1. aluminum nitride (AlN), (10-10)-oriented surface, 21.4 Å film: HSE06@PBE ionization potential 6.53 eV; vs observed: AlN (P63mc): ionisation energy 9.5 eV (air-exposed epitaxial film, unchanged after sputter and anneal, synchrotron ARUPS)
2. boron nitride (BN) in P-6m2, #187, 2D sheet, 4 layers: HSE06@PBE (remark: doubtful) ionization potential 6.67 eV
3. Al2S3 in R-3c, (10-11) surface, 7.5 Å film: r²SCAN+D4 ionization potential 7.18 eV
4. Al₄GeO₈ in C2/m, #12, (001)-oriented surface, 7.6 Å film: DFT (PBEsol) ionization potential 6.66 eV
5. N-phase sodium niobium oxide, (11-20)-oriented surface, 8.2 Å film: DFT (PBEsol) ionization potential 6.86 eV
6. InAlSb₂ in P3m1, #156, (11-20)-oriented surface, 8.9 Å film: DFT (PBEsol) ionization potential 4.93 eV
7. 3R-molybdenum ditelluride in R3m, #160, 2D sheet, 2 layers: rev-vdW-DF2 (remark: doubtful) ionization potential 5.07 eV; vs observed: MoTe2 (P63/mmc): ionisation energy 4.9 eV ((0001) face, photoemission)
8. InGaO₂, 2D sheet: PBEsol+D3(BJ) (remark: doubtful) ionization potential 7.36 eV
9. PbS, neutral S vacancy in a sheet, 36-atom cell: DFT-LDA (remark: doubtful) ionization potential 3.79 eV
10. skippenite (Bi₂Se₂Te) in R-3m, #166, 2D sheet, 1 layer: PBE+D3(BJ) ionization potential 5.88 eV
11. potassium lutetium tetrafluoride (KLuF₄) in R-3m, #166, (11-20)-oriented surface, 3.9 Å film: DFT (PBEsol) (remark: doubtful) ionization potential 7.14 eV
12. magnesium tin nitride (MgSnN₂) in P3m1, #156, (11-20)-oriented surface, 6.9 Å film: vdW-DF2 ionization potential 5.37 eV
13. zirconium dioxide (ZrO₂), (100) slab, about 9 Å thick: HSE06 hybrid DFT ionization potential 6.03 eV
14. silicon (Si), (111)-oriented surface, 12.6 Å film, hydrogen-capped: DFT (PBEsol) ionization potential 4.74 eV
15. cubic potassium fluorosilicate, (110)-oriented surface, 8.6 Å film: DFT (PBE) ionization potential 8.08 eV
16. PdHfO3 in R-3, (11-20) surface, 5.5 Å film: r2SCAN meta-GGA (remark: doubtful: the cells may differ in a second way, such as a distortion that only some of them made, so their differences needn't come from the stated change) ionization potential 6.12 eV
17. BiSb₅Se₂Te₇ in Cm, #8, 2D sheet, 1 layer: r²SCAN+rVV10 (remark: doubtful) ionization potential 5.28 eV
18. zinc(II) selenide (ZnSe), (10-10) slab, about 10 Å thick, with Te for the outermost Se: HSE06 hybrid DFT ionization potential 5.32 eV
19. InAl₂BSb₄ in R3m, #160, (11-20)-oriented surface, 4.2 Å film: r2SCAN meta-GGA ionization potential 5.24 eV
20. hafnium orthosilicate (HfSiO₄) in Cmmm, #65, (010)-oriented surface, 6.5 Å film: HSE06@PBE ionization potential 8.63 eV
21. PbSe in Cmcm, sheet, 3 layers: PBE0@PBE ionization potential 5.13 eV
22. SnSi₂Ge₃ in P3m1, #156, (11-20)-oriented surface, 6.0 Å film, hydrogen-capped: r2SCAN meta-GGA ionization potential 4.83 eV
23. bismuth-I, (11-20)-oriented surface, 6.9 Å film: DFT-LDA ionization potential 4.50 eV
24. black arsenic, 2D sheet, 1 layer: PBE+D3(BJ) ionization potential 4.08 eV